First-principles data

Compound; System; Functional; Remark; Mean Zn 2p core-level binding-energy shift over 42 Zn sites (relative to the Zn mean in the defect-free film) [eV]; Lowest shift in Zn 2p core-electron binding energy (ΔCEBE) among 42 zinc sites, measured from the zinc mean in the defect-free film [eV]; Shift in Zn 2p core-electron binding energy (ΔCEBE) from the Zn average of the film without defects, maximum of 42 zinc sites [eV]; Zn 2p core-level shift (CLS) averaged over the 9 sites with 2 O as bonded neighbours and referenced to the mean Zn binding energy in the defect-free film [eV]; Zn 2p core-level shift (CLS) averaged over the 33 sites with 3 O as bonded neighbours and referenced to the mean Zn binding energy in the defect-free film [eV]
amorphous Ga-Zn oxide (Ga:Zn = 1:5); "metal with a share of the trapped electrons at interstitial H (charge -1; with two electrons trapped on metals)"; HSE06 ΔSCF on r2SCAN geometries; "not checked against measurements; a learned potential made the glass; without the cell's charged background, about 0.2 eV higher per unit of positive charge; most sites may ionize in a larger cell; most sites include a lasting rearrangement of the glass; most sites are probably less stable than at charge +1"; -0.23; -1.08; 0.61; -0.04; -0.28